Relaxed structures from a DFT study of N(CH3)2 adsorbed on Mo(321) precovered with 13.2 O per nm²

They can include metastable forms and reference structures, such as a clean host or a free molecule. Learned potentials proposed many of the starting structures, and made any amorphous part.

A slab (Mo99O22), relaxed in rev-vdW-DF2 with the first 45 atoms held:
121
Lattice="13.6343 0 0 -5.9991 12.2436 0 0 0 25" pbc="T T F"
Mo 0 0 6
Mo 2.363 1.36 6
Mo 4.727 2.721 6
Mo 7.09 4.081 6
Mo 9.453 5.442 6
Mo -1.818 6.802 6
Mo 0.545 8.162 6
Mo 2.909 9.523 6
Mo 5.272 10.883 6
Mo 9.271 0.291 6.841
Mo 11.635 1.652 6.841
Mo 0.364 3.012 6.841
Mo 2.727 4.373 6.841
Mo 5.09 5.733 6.841
Mo 7.453 7.093 6.841
Mo -3.818 8.454 6.841
Mo -1.454 9.814 6.841
Mo 0.909 11.175 6.841
Mo 4.908 0.583 7.683
Mo 7.272 1.943 7.683
Mo 9.635 3.304 7.683
Mo -1.636 4.664 7.683
Mo 0.727 6.025 7.683
Mo 3.09 7.385 7.683
Mo 5.454 8.745 7.683
Mo 7.817 10.106 7.683
Mo -3.454 11.466 7.683
Mo 0.545 0.875 8.525
Mo 2.909 2.235 8.525
Mo 5.272 3.595 8.525
Mo 7.635 4.956 8.525
Mo 9.998 6.316 8.525
Mo -1.272 7.677 8.525
Mo 1.091 9.037 8.525
Mo 3.454 10.397 8.525
Mo 5.817 11.758 8.525
Mo 9.817 1.166 9.366
Mo 12.18 2.526 9.366
Mo 0.909 3.887 9.366
Mo 3.272 5.247 9.366
Mo 5.636 6.608 9.366
Mo 7.999 7.968 9.366
Mo -3.272 9.328 9.366
Mo -0.909 10.689 9.366
Mo 1.454 12.049 9.366
Mo 3.077 0.092 10.192
Mo 5.443 1.452 10.179
Mo 7.819 2.82 10.188
Mo 10.181 4.178 10.194
Mo -1.09 5.545 10.197
Mo 1.258 6.906 10.172
Mo 3.639 8.27 10.223
Mo 5.995 9.616 10.205
Mo -5.3 10.974 10.195
Mo 5.83 4.47 11.044
Mo 12.358 0.392 11.06
Mo 1.1 1.76 11.053
Mo 3.468 3.103 11.064
Mo 8.176 5.846 11.082
Mo -3.096 7.193 11.069
Mo -0.732 8.562 11.057
Mo 1.636 9.924 11.051
Mo 3.996 11.289 11.055
Mo 7.969 0.675 11.899
Mo -0.912 3.398 11.906
Mo 1.447 4.763 11.894
Mo 3.762 6.107 11.871
Mo 8.508 8.85 11.914
Mo -2.772 10.196 11.915
Mo -0.396 11.552 11.917
Mo 10.337 2.049 11.962
Mo 6.143 7.439 11.993
Mo 3.655 0.942 12.738
Mo 6.028 2.312 12.719
Mo 8.42 3.721 12.732
Mo 10.773 5.081 12.745
Mo -0.504 6.496 12.727
Mo 1.821 7.848 12.719
Mo 4.255 9.162 12.723
Mo -4.739 11.887 12.729
Mo 6.485 10.53 12.77
Mo 10.412 0.002 13.588
Mo 12.789 1.284 13.627
Mo 1.519 2.586 13.614
Mo 3.914 3.943 13.588
Mo 6.14 5.21 13.628
Mo -2.656 8.059 13.63
Mo -0.361 9.526 13.605
Mo 2.081 10.813 13.618
Mo 8.573 6.69 13.67
O 4.681 2.012 14.216
O 7.05 3.348 14.199
O 9.424 4.754 14.237
O 2.928 8.773 14.224
O 2.334 0.558 14.25
Mo 1.761 5.461 14.312
O -1.758 6.02 14.25
O 0.698 7.186 14.304
O 7.629 11.407 14.263
Mo -0.689 4.166 14.423
Mo 4.067 6.94 14.395
Mo 8.717 9.602 14.372
Mo 8.141 1.439 14.524
Mo 5.814 0.106 14.591
Mo -2.535 11 14.571
Mo 10.518 2.857 14.688
Mo 6.462 8.021 14.751
O 11.372 1.077 15.045
O 0.133 2.433 15.03
O 2.512 3.773 15.029
O 9.561 7.888 15.037
O -1.752 9.233 15.046
O 0.651 10.596 15.034
O 3.036 11.966 15.021
O 7.16 6.223 15.076
O 11.683 3.841 15.818
O 7.302 9.267 15.775
O 6.793 1.095 15.87
O 9.163 2.463 15.878
O 4.988 7.427 15.924
O -1.629 11.903 15.896

A slab (Mo99O22), relaxed in rev-vdW-DF2 with the first 45 atoms held:
121
Lattice="13.6343 0 0 -5.9991 12.2436 0 0 0 25" pbc="T T F"
Mo 0 0 6
Mo 2.363 1.36 6
Mo 4.727 2.721 6
Mo 7.09 4.081 6
Mo 9.453 5.442 6
Mo -1.818 6.802 6
Mo 0.545 8.162 6
Mo 2.909 9.523 6
Mo 5.272 10.883 6
Mo 9.271 0.291 6.841
Mo 11.635 1.652 6.841
Mo 0.364 3.012 6.841
Mo 2.727 4.373 6.841
Mo 5.09 5.733 6.841
Mo 7.453 7.093 6.841
Mo -3.818 8.454 6.841
Mo -1.454 9.814 6.841
Mo 0.909 11.175 6.841
Mo 4.908 0.583 7.683
Mo 7.272 1.943 7.683
Mo 9.635 3.304 7.683
Mo -1.636 4.664 7.683
Mo 0.727 6.025 7.683
Mo 3.09 7.385 7.683
Mo 5.454 8.745 7.683
Mo 7.817 10.106 7.683
Mo -3.454 11.466 7.683
Mo 0.545 0.875 8.525
Mo 2.909 2.235 8.525
Mo 5.272 3.595 8.525
Mo 7.635 4.956 8.525
Mo 9.998 6.316 8.525
Mo -1.272 7.677 8.525
Mo 1.091 9.037 8.525
Mo 3.454 10.397 8.525
Mo 5.817 11.758 8.525
Mo 9.817 1.166 9.366
Mo 12.18 2.526 9.366
Mo 0.909 3.887 9.366
Mo 3.272 5.247 9.366
Mo 5.636 6.608 9.366
Mo 7.999 7.968 9.366
Mo -3.272 9.328 9.366
Mo -0.909 10.689 9.366
Mo 1.454 12.049 9.366
Mo 3.08 0.098 10.187
Mo 5.439 1.464 10.177
Mo 7.82 2.82 10.193
Mo 10.179 4.171 10.198
Mo -1.093 5.537 10.202
Mo 1.25 6.906 10.177
Mo 3.625 8.261 10.193
Mo 5.987 9.613 10.199
Mo -5.289 10.971 10.184
Mo 12.355 0.386 11.078
Mo 1.098 1.753 11.054
Mo 3.467 3.106 11.068
Mo 5.827 4.486 11.053
Mo 8.175 5.843 11.084
Mo -3.092 7.187 11.065
Mo -0.731 8.553 11.065
Mo 1.638 9.92 11.065
Mo 4.001 11.293 11.07
Mo 7.955 0.691 11.881
Mo -0.921 3.387 11.916
Mo 1.442 4.752 11.899
Mo 3.756 6.116 11.863
Mo 8.518 8.843 11.91
Mo -2.765 10.196 11.913
Mo -0.397 11.561 11.9
Mo 10.321 2.027 11.98
Mo 6.12 7.463 11.973
Mo 3.671 0.95 12.744
Mo 6.035 2.354 12.727
Mo 8.406 3.749 12.742
Mo -0.508 6.478 12.739
Mo 1.834 7.821 12.733
Mo 4.19 9.168 12.747
Mo -4.709 11.884 12.72
Mo 10.765 5.078 12.756
Mo 6.56 10.505 12.753
Mo 12.762 1.258 13.642
Mo 1.515 2.563 13.614
Mo 3.906 3.919 13.588
Mo -2.651 8.046 13.62
Mo -0.385 9.524 13.596
Mo 2.052 10.825 13.584
Mo 6.13 5.305 13.659
Mo 8.553 6.731 13.663
Mo 4.323 12.138 13.683
O 4.71 2.001 14.229
O 7.008 3.461 14.201
O 9.419 4.744 14.238
O 2.792 8.95 14.193
O 7.652 11.45 14.243
O 2.349 0.562 14.251
Mo 1.772 5.435 14.318
O -1.757 5.987 14.262
O 0.703 7.146 14.315
O 5.233 10.135 14.259
Mo -0.708 4.127 14.434
Mo 4.087 6.836 14.385
Mo 8.74 9.595 14.408
Mo 8.179 1.438 14.469
Mo 5.847 0.097 14.558
Mo 10.558 2.782 14.649
Mo -2.516 11.012 14.586
Mo 6.375 8.24 14.653
O 0.127 2.39 15.032
O 2.504 3.739 15.031
O 9.575 7.876 15.035
O -1.754 9.228 15.04
O 0.675 10.588 15.012
O 11.339 0.991 15.068
O 7.125 6.44 15.072
O 6.923 1.005 15.84
O 11.661 3.802 15.823
O 4.888 7.641 15.835
O 7.434 9.226 15.821
O 9.203 2.325 15.855
O -1.598 11.902 15.897

A slab (Mo99O22), relaxed in rev-vdW-DF2 with the first 45 atoms held:
121
Lattice="13.6343 0 0 -5.9991 12.2436 0 0 0 25" pbc="T T F"
Mo 0 0 6
Mo 2.363 1.36 6
Mo 4.727 2.721 6
Mo 7.09 4.081 6
Mo 9.453 5.442 6
Mo -1.818 6.802 6
Mo 0.545 8.162 6
Mo 2.909 9.523 6
Mo 5.272 10.883 6
Mo 9.271 0.291 6.841
Mo 11.635 1.652 6.841
Mo 0.364 3.012 6.841
Mo 2.727 4.373 6.841
Mo 5.09 5.733 6.841
Mo 7.453 7.093 6.841
Mo -3.818 8.454 6.841
Mo -1.454 9.814 6.841
Mo 0.909 11.175 6.841
Mo 4.908 0.583 7.683
Mo 7.272 1.943 7.683
Mo 9.635 3.304 7.683
Mo -1.636 4.664 7.683
Mo 0.727 6.025 7.683
Mo 3.09 7.385 7.683
Mo 5.454 8.745 7.683
Mo 7.817 10.106 7.683
Mo -3.454 11.466 7.683
Mo 0.545 0.875 8.525
Mo 2.909 2.235 8.525
Mo 5.272 3.595 8.525
Mo 7.635 4.956 8.525
Mo 9.998 6.316 8.525
Mo -1.272 7.677 8.525
Mo 1.091 9.037 8.525
Mo 3.454 10.397 8.525
Mo 5.817 11.758 8.525
Mo 9.817 1.166 9.366
Mo 12.18 2.526 9.366
Mo 0.909 3.887 9.366
Mo 3.272 5.247 9.366
Mo 5.636 6.608 9.366
Mo 7.999 7.968 9.366
Mo -3.272 9.328 9.366
Mo -0.909 10.689 9.366
Mo 1.454 12.049 9.366
Mo 5.436 1.454 10.216
Mo 7.81 2.821 10.172
Mo 10.185 4.181 10.166
Mo -1.07 5.551 10.17
Mo 1.311 6.919 10.196
Mo 3.684 8.285 10.232
Mo 3.08 0.099 10.261
Mo 6.027 9.641 10.28
Mo -5.259 10.991 10.281
Mo 5.855 4.494 11.013
Mo 8.225 5.848 11.007
Mo -3.033 7.208 10.997
Mo -0.659 8.575 11.01
Mo 1.703 9.93 11.027
Mo 12.401 0.412 11.078
Mo 1.118 1.768 11.072
Mo 3.48 3.137 11.051
Mo 4.047 11.295 11.071
Mo 8.007 0.678 11.904
Mo 10.365 2.079 11.894
Mo -0.9 3.45 11.885
Mo 1.491 4.799 11.907
Mo 3.863 6.157 11.921
Mo -0.358 11.547 11.92
Mo 6.232 7.478 11.967
Mo 8.597 8.816 11.966
Mo -2.688 10.17 11.959
Mo 6.075 2.364 12.716
Mo 8.39 3.737 12.691
Mo 10.772 5.113 12.671
Mo -0.467 6.486 12.698
Mo 1.922 7.871 12.759
Mo 3.719 1.03 12.901
Mo 4.296 9.253 12.944
Mo 6.701 10.579 12.979
Mo -4.589 11.925 12.976
Mo 8.869 6.583 13.44
Mo -2.398 7.949 13.439
Mo 12.9 1.326 13.518
Mo 1.63 2.666 13.513
Mo 4.125 3.959 13.49
Mo 6.447 5.238 13.474
Mo -0.042 9.367 13.466
Mo 2.165 10.802 13.498
Mo 4.547 12.205 13.527
Mo 8.288 1.459 14.428
O 3.383 2.415 14.414
Mo 10.629 2.843 14.404
Mo -0.627 4.196 14.396
Mo 1.775 5.514 14.41
Mo 4.189 6.729 14.438
Mo -0.015 12.231 14.44
O 0.976 1.051 14.468
Mo 6.636 7.983 14.476
Mo 8.998 9.303 14.497
O 3.842 10.581 14.455
Mo -2.308 10.69 14.484
O 6.246 11.94 14.469
O 6.367 1.933 14.738
O 8.715 3.381 14.73
O 11.097 4.747 14.714
O -0.13 6.094 14.728
O 2.293 7.398 14.75
O 4.12 0.297 14.886
O 4.798 8.517 14.886
O 7.147 9.818 14.901
O -4.17 11.152 14.902
O 10.058 1.11 15.216
O 12.397 2.47 15.199
O 1.138 3.793 15.195
O 3.558 5.02 15.187
O 6.003 6.201 15.184
O 8.446 7.492 15.205
O -2.795 8.871 15.203
O -0.458 10.363 15.177
O 1.759 11.919 15.206

A slab (Mo99O22), relaxed in rev-vdW-DF2 with the first 45 atoms held:
121
Lattice="13.6343 0 0 -5.9991 12.2436 0 0 0 25" pbc="T T F"
Mo 0 0 6
Mo 2.363 1.36 6
Mo 4.727 2.721 6
Mo 7.09 4.081 6
Mo 9.453 5.442 6
Mo -1.818 6.802 6
Mo 0.545 8.162 6
Mo 2.909 9.523 6
Mo 5.272 10.883 6
Mo 9.271 0.291 6.841
Mo 11.635 1.652 6.841
Mo 0.364 3.012 6.841
Mo 2.727 4.373 6.841
Mo 5.09 5.733 6.841
Mo 7.453 7.093 6.841
Mo -3.818 8.454 6.841
Mo -1.454 9.814 6.841
Mo 0.909 11.175 6.841
Mo 4.908 0.583 7.683
Mo 7.272 1.943 7.683
Mo 9.635 3.304 7.683
Mo -1.636 4.664 7.683
Mo 0.727 6.025 7.683
Mo 3.09 7.385 7.683
Mo 5.454 8.745 7.683
Mo 7.817 10.106 7.683
Mo -3.454 11.466 7.683
Mo 0.545 0.875 8.525
Mo 2.909 2.235 8.525
Mo 5.272 3.595 8.525
Mo 7.635 4.956 8.525
Mo 9.998 6.316 8.525
Mo -1.272 7.677 8.525
Mo 1.091 9.037 8.525
Mo 3.454 10.397 8.525
Mo 5.817 11.758 8.525
Mo 9.817 1.166 9.366
Mo 12.18 2.526 9.366
Mo 0.909 3.887 9.366
Mo 3.272 5.247 9.366
Mo 5.636 6.608 9.366
Mo 7.999 7.968 9.366
Mo -3.272 9.328 9.366
Mo -0.909 10.689 9.366
Mo 1.454 12.049 9.366
Mo 5.436 1.454 10.215
Mo 7.81 2.821 10.171
Mo 10.184 4.181 10.166
Mo -1.071 5.551 10.17
Mo 1.31 6.919 10.195
Mo 3.684 8.285 10.231
Mo 3.08 0.099 10.261
Mo 6.026 9.641 10.278
Mo -5.26 10.991 10.28
Mo 5.854 4.493 11.012
Mo 8.224 5.848 11.005
Mo -3.034 7.208 10.996
Mo -0.66 8.575 11.008
Mo 1.702 9.93 11.027
Mo 12.4 0.412 11.076
Mo 1.117 1.768 11.071
Mo 3.48 3.136 11.05
Mo 4.046 11.294 11.07
Mo 8.006 0.679 11.902
Mo 10.364 2.079 11.893
Mo -0.901 3.45 11.884
Mo 1.49 4.799 11.906
Mo 3.862 6.157 11.92
Mo -0.36 11.548 11.919
Mo 6.23 7.478 11.966
Mo 8.595 8.816 11.963
Mo -2.689 10.17 11.957
Mo 6.074 2.363 12.714
Mo 8.389 3.738 12.69
Mo 10.771 5.114 12.67
Mo -0.469 6.486 12.698
Mo 1.921 7.871 12.757
Mo 3.717 1.029 12.9
Mo 4.295 9.253 12.942
Mo 6.701 10.579 12.977
Mo -4.588 11.924 12.976
Mo 8.867 6.584 13.437
Mo -2.399 7.949 13.436
Mo 12.9 1.326 13.517
Mo 1.629 2.666 13.512
Mo 4.123 3.959 13.49
Mo 6.446 5.236 13.471
Mo -0.044 9.366 13.464
Mo 2.163 10.804 13.497
Mo 4.546 12.205 13.526
Mo 8.288 1.46 14.425
O 3.382 2.415 14.414
Mo 10.628 2.842 14.403
Mo -0.628 4.196 14.395
Mo 1.776 5.514 14.407
Mo 4.188 6.728 14.438
Mo -0.018 12.232 14.438
O 0.976 1.05 14.467
Mo 6.633 7.982 14.473
Mo 8.997 9.302 14.494
O 3.84 10.582 14.455
Mo -2.309 10.69 14.482
O 6.245 11.94 14.468
O 6.368 1.932 14.736
O 8.714 3.383 14.728
O 11.096 4.746 14.713
O -0.13 6.093 14.727
O 2.292 7.399 14.747
O 4.118 0.297 14.885
O 4.795 8.517 14.884
O 7.146 9.816 14.897
O -4.171 11.15 14.901
O 10.057 1.109 15.214
O 12.397 2.469 15.198
O 1.136 3.794 15.193
O 3.557 5.019 15.187
O 6.002 6.199 15.181
O 8.444 7.491 15.202
O -2.796 8.871 15.202
O -0.458 10.363 15.174
O 1.756 11.921 15.203

A slab (C2H6Mo99NO22), relaxed in rev-vdW-DF2 with the first 45 atoms held:
130
Lattice="13.6343 0 0 -5.9991 12.2436 0 0 0 25" pbc="T T F"
Mo 0 0 6
Mo 2.363 1.36 6
Mo 4.727 2.721 6
Mo 7.09 4.081 6
Mo 9.453 5.442 6
Mo -1.818 6.802 6
Mo 0.545 8.162 6
Mo 2.909 9.523 6
Mo 5.272 10.883 6
Mo 9.271 0.291 6.841
Mo 11.635 1.652 6.841
Mo 0.364 3.012 6.841
Mo 2.727 4.373 6.841
Mo 5.09 5.733 6.841
Mo 7.453 7.093 6.841
Mo -3.818 8.454 6.841
Mo -1.454 9.814 6.841
Mo 0.909 11.175 6.841
Mo 4.908 0.583 7.683
Mo 7.272 1.943 7.683
Mo 9.635 3.304 7.683
Mo -1.636 4.664 7.683
Mo 0.727 6.025 7.683
Mo 3.09 7.385 7.683
Mo 5.454 8.745 7.683
Mo 7.817 10.106 7.683
Mo -3.454 11.466 7.683
Mo 0.545 0.875 8.525
Mo 2.909 2.235 8.525
Mo 5.272 3.595 8.525
Mo 7.635 4.956 8.525
Mo 9.998 6.316 8.525
Mo -1.272 7.677 8.525
Mo 1.091 9.037 8.525
Mo 3.454 10.397 8.525
Mo 5.817 11.758 8.525
Mo 9.817 1.166 9.366
Mo 12.18 2.526 9.366
Mo 0.909 3.887 9.366
Mo 3.272 5.247 9.366
Mo 5.636 6.608 9.366
Mo 7.999 7.968 9.366
Mo -3.272 9.328 9.366
Mo -0.909 10.689 9.366
Mo 1.454 12.049 9.366
Mo 3.074 0.09 10.197
Mo 5.444 1.449 10.182
Mo 7.817 2.81 10.186
Mo 10.176 4.17 10.199
Mo -1.106 5.538 10.183
Mo 1.269 6.904 10.182
Mo 3.633 8.268 10.216
Mo 5.988 9.625 10.183
Mo -5.3 10.971 10.212
Mo -0.738 8.561 11.049
Mo 1.636 9.936 11.05
Mo 12.361 0.402 11.059
Mo 1.095 1.748 11.054
Mo 3.466 3.117 11.062
Mo 5.839 4.466 11.054
Mo 8.172 5.827 11.062
Mo -3.102 7.188 11.075
Mo 4.008 11.289 11.056
Mo 7.97 0.685 11.906
Mo -0.91 3.408 11.908
Mo 1.43 4.766 11.894
Mo 3.79 6.124 11.934
Mo 6.145 7.454 11.902
Mo 8.478 8.827 11.906
Mo -2.783 10.176 11.932
Mo -0.406 11.541 11.927
Mo 10.341 2.046 11.972
Mo 3.663 0.93 12.734
Mo 6.044 2.3 12.717
Mo 8.415 3.728 12.745
Mo 10.768 5.091 12.742
Mo -0.495 6.468 12.71
Mo 1.812 7.836 12.694
Mo 4.26 9.201 12.695
Mo 6.536 10.497 12.788
Mo -4.733 11.875 12.751
Mo 3.876 3.902 13.532
Mo 10.414 0.017 13.585
Mo 12.798 1.266 13.626
Mo 1.516 2.6 13.605
Mo 6.22 5.236 13.615
Mo 8.567 6.683 13.631
Mo -2.688 8.078 13.62
Mo -0.337 9.46 13.62
Mo 2.106 10.805 13.618
O 2.354 0.576 14.245
O 4.688 2.008 14.196
O 7.052 3.349 14.227
O 9.397 4.799 14.246
O -1.749 6.017 14.236
O 0.591 7.348 14.224
O 2.924 8.823 14.219
O 7.594 11.445 14.291
Mo -0.642 4.195 14.395
Mo 4.04 7.091 14.37
Mo 8.118 1.437 14.524
Mo 1.773 5.51 14.472
Mo 8.722 9.625 14.483
Mo 5.824 0.058 14.582
Mo 6.492 8.082 14.551
Mo -2.529 10.979 14.586
Mo 10.518 2.863 14.736
O 0.14 2.443 15.023
O 2.54 3.746 15.003
O 9.528 7.833 15.024
O -1.713 9.193 15.05
O 0.676 10.561 15.032
O 3.04 11.968 15.019
O 11.375 1.09 15.055
O 5.666 6.355 15.227
O 2.785 6.478 15.736
O 11.702 3.847 15.797
O 7.253 9.137 15.82
O 6.794 1.091 15.87
O 9.157 2.475 15.886
O -1.535 11.937 15.914
H 1.072 0.226 16.09
N -3.916 10.581 16.156
H -3.028 8.756 16.846
C -4.559 11.74 16.812
C -3.482 9.667 17.239
H -5.403 11.384 17.423
H -3.817 12.23 17.463
H -4.356 9.402 17.854
H -2.744 10.196 17.865

A slab (C2H6Mo99NO22), relaxed in rev-vdW-DF2 with the first 45 atoms held:
130
Lattice="13.6343 0 0 -5.9991 12.2436 0 0 0 25" pbc="T T F"
Mo 0 0 6
Mo 2.363 1.36 6
Mo 4.727 2.721 6
Mo 7.09 4.081 6
Mo 9.453 5.442 6
Mo -1.818 6.802 6
Mo 0.545 8.162 6
Mo 2.909 9.523 6
Mo 5.272 10.883 6
Mo 9.271 0.291 6.841
Mo 11.635 1.652 6.841
Mo 0.364 3.012 6.841
Mo 2.727 4.373 6.841
Mo 5.09 5.733 6.841
Mo 7.453 7.093 6.841
Mo -3.818 8.454 6.841
Mo -1.454 9.814 6.841
Mo 0.909 11.175 6.841
Mo 4.908 0.583 7.683
Mo 7.272 1.943 7.683
Mo 9.635 3.304 7.683
Mo -1.636 4.664 7.683
Mo 0.727 6.025 7.683
Mo 3.09 7.385 7.683
Mo 5.454 8.745 7.683
Mo 7.817 10.106 7.683
Mo -3.454 11.466 7.683
Mo 0.545 0.875 8.525
Mo 2.909 2.235 8.525
Mo 5.272 3.595 8.525
Mo 7.635 4.956 8.525
Mo 9.998 6.316 8.525
Mo -1.272 7.677 8.525
Mo 1.091 9.037 8.525
Mo 3.454 10.397 8.525
Mo 5.817 11.758 8.525
Mo 9.817 1.166 9.366
Mo 12.18 2.526 9.366
Mo 0.909 3.887 9.366
Mo 3.272 5.247 9.366
Mo 5.636 6.608 9.366
Mo 7.999 7.968 9.366
Mo -3.272 9.328 9.366
Mo -0.909 10.689 9.366
Mo 1.454 12.049 9.366
Mo 3.081 0.097 10.188
Mo 5.444 1.457 10.183
Mo 7.814 2.818 10.189
Mo 10.176 4.168 10.203
Mo -1.103 5.534 10.188
Mo 1.255 6.902 10.179
Mo 3.623 8.257 10.187
Mo 5.987 9.617 10.192
Mo -5.292 10.975 10.181
Mo 12.357 0.398 11.069
Mo 1.096 1.749 11.051
Mo 3.465 3.117 11.07
Mo 5.821 4.484 11.06
Mo 8.178 5.839 11.077
Mo -3.09 7.183 11.064
Mo -0.73 8.555 11.056
Mo 1.633 9.916 11.061
Mo 3.998 11.291 11.061
Mo 7.972 0.68 11.903
Mo -0.922 3.397 11.917
Mo 1.428 4.755 11.885
Mo 3.765 6.126 11.889
Mo 6.141 7.47 11.939
Mo 8.527 8.842 11.9
Mo -2.769 10.193 11.91
Mo -0.398 11.553 11.926
Mo 10.325 2.048 11.983
Mo 3.658 0.944 12.734
Mo 6.026 2.333 12.728
Mo 8.397 3.742 12.749
Mo -0.498 6.47 12.739
Mo 1.833 7.831 12.745
Mo 4.187 9.197 12.725
Mo -4.722 11.891 12.722
Mo 10.753 5.091 12.758
Mo 6.558 10.508 12.752
Mo 12.77 1.283 13.634
Mo 1.513 2.6 13.611
Mo 3.888 3.952 13.584
Mo -2.673 8.044 13.627
Mo -0.38 9.492 13.618
Mo 2.017 10.829 13.641
Mo 4.401 12.178 13.639
Mo 6.133 5.306 13.668
Mo 8.533 6.714 13.669
O 2.334 0.572 14.239
O 4.677 2.016 14.215
O 7.036 3.364 14.22
O 9.393 4.781 14.242
O 2.887 8.829 14.247
O -1.765 6.011 14.259
Mo 4.038 6.928 14.317
O 0.631 7.231 14.301
O 5.255 10.078 14.258
O 7.664 11.418 14.263
Mo -0.684 4.17 14.422
Mo 1.712 5.446 14.433
Mo 8.718 9.582 14.406
Mo 8.127 1.433 14.518
Mo 5.8 0.107 14.605
Mo 6.344 8.234 14.566
Mo -2.55 10.981 14.571
Mo 10.516 2.814 14.702
O 0.127 2.435 15.029
O 2.508 3.729 15.043
O 9.547 7.86 15.039
O 11.376 1.061 15.079
O 7.062 6.441 15.083
O -1.77 9.212 15.055
O 0.609 10.577 15.063
O 2.995 11.948 15.053
O 11.661 3.828 15.81
O 7.37 9.165 15.803
O 6.779 1.084 15.881
O 9.155 2.445 15.886
O -1.656 11.889 15.902
N 2.872 6.434 16.023
H 1.616 8.167 16.15
H 4.164 4.784 16.483
C 2.175 7.492 16.8
C 3.606 5.578 16.991
H 2.916 8.079 17.37
H 1.481 7.024 17.518
H 4.312 6.198 17.567
H 2.898 5.11 17.696

A slab (C2H6Mo99NO22), relaxed in rev-vdW-DF2 with the first 45 atoms held:
130
Lattice="13.6343 0 0 -5.9991 12.2436 0 0 0 25" pbc="T T F"
Mo 0 0 6
Mo 2.363 1.36 6
Mo 4.727 2.721 6
Mo 7.09 4.081 6
Mo 9.453 5.442 6
Mo -1.818 6.802 6
Mo 0.545 8.162 6
Mo 2.909 9.523 6
Mo 5.272 10.883 6
Mo 9.271 0.291 6.841
Mo 11.635 1.652 6.841
Mo 0.364 3.012 6.841
Mo 2.727 4.373 6.841
Mo 5.09 5.733 6.841
Mo 7.453 7.093 6.841
Mo -3.818 8.454 6.841
Mo -1.454 9.814 6.841
Mo 0.909 11.175 6.841
Mo 4.908 0.583 7.683
Mo 7.272 1.943 7.683
Mo 9.635 3.304 7.683
Mo -1.636 4.664 7.683
Mo 0.727 6.025 7.683
Mo 3.09 7.385 7.683
Mo 5.454 8.745 7.683
Mo 7.817 10.106 7.683
Mo -3.454 11.466 7.683
Mo 0.545 0.875 8.525
Mo 2.909 2.235 8.525
Mo 5.272 3.595 8.525
Mo 7.635 4.956 8.525
Mo 9.998 6.316 8.525
Mo -1.272 7.677 8.525
Mo 1.091 9.037 8.525
Mo 3.454 10.397 8.525
Mo 5.817 11.758 8.525
Mo 9.817 1.166 9.366
Mo 12.18 2.526 9.366
Mo 0.909 3.887 9.366
Mo 3.272 5.247 9.366
Mo 5.636 6.608 9.366
Mo 7.999 7.968 9.366
Mo -3.272 9.328 9.366
Mo -0.909 10.689 9.366
Mo 1.454 12.049 9.366
Mo 3.063 0.083 10.207
Mo 5.435 1.445 10.185
Mo 7.814 2.808 10.191
Mo 10.177 4.171 10.196
Mo -1.098 5.544 10.177
Mo 1.269 6.908 10.174
Mo 3.647 8.266 10.222
Mo 6.009 9.64 10.194
Mo -5.308 10.982 10.209
Mo 1.094 1.755 11.047
Mo 1.63 9.93 11.046
Mo 12.348 0.399 11.055
Mo 3.463 3.107 11.065
Mo 5.822 4.468 11.059
Mo 8.178 5.822 11.065
Mo -3.097 7.186 11.058
Mo -0.729 8.564 11.059
Mo 4.003 11.294 11.054
Mo 7.959 0.669 11.907
Mo -0.909 3.412 11.89
Mo 1.437 4.763 11.888
Mo 3.766 6.102 11.914
Mo 6.165 7.439 11.947
Mo 8.507 8.831 11.882
Mo -2.798 10.18 11.93
Mo -0.417 11.539 11.931
Mo 10.329 2.048 11.969
Mo 3.64 0.939 12.74
Mo 6.022 2.311 12.722
Mo 8.408 3.71 12.741
Mo 10.771 5.076 12.736
Mo -0.49 6.472 12.698
Mo 1.852 7.814 12.717
Mo 4.234 9.176 12.651
Mo 6.528 10.535 12.835
Mo -4.8 11.929 12.751
Mo 10.475 0.006 13.588
Mo 12.774 1.376 13.572
Mo 1.519 2.615 13.602
Mo 3.884 3.953 13.578
Mo 8.62 6.624 13.617
Mo -2.626 8.032 13.619
Mo -0.338 9.477 13.624
Mo 2.118 10.81 13.606
Mo 6.154 5.23 13.66
O 4.666 2.017 14.197
O 7.029 3.35 14.209
O -1.758 6.052 14.226
O 0.602 7.352 14.229
O 2.941 8.84 14.185
O 2.32 0.573 14.252
O 9.431 4.718 14.257
Mo -0.644 4.237 14.389
Mo 8.811 9.454 14.43
Mo 8.102 1.41 14.534
Mo 1.767 5.523 14.475
Mo 4.074 7.002 14.49
Mo 6.532 8.107 14.473
Mo 5.8 0.047 14.568
Mo -2.593 10.974 14.551
Mo 10.51 2.897 14.746
O 6.861 10.06 14.821
O 11.4 1.122 15.036
O 0.129 2.481 15.005
O 2.519 3.767 15.028
O 7.187 6.299 15.027
O 0.683 10.571 15.024
O 3.063 11.97 15.007
O 9.602 7.742 15.059
O -1.705 9.197 15.05
O 11.698 3.879 15.793
O 2.753 6.449 15.789
O 5.173 7.801 15.807
H -5.414 12.211 15.786
O 6.778 1.094 15.862
O 9.153 2.455 15.879
O -1.564 11.904 15.883
N -4.062 10.586 16.09
C -4.858 11.725 16.594
H -2.983 8.947 16.943
H 1.806 0.224 17.065
C -3.546 9.829 17.259
H 8.052 11.36 17.34
H -2.883 10.489 17.841
H -4.39 9.517 17.894
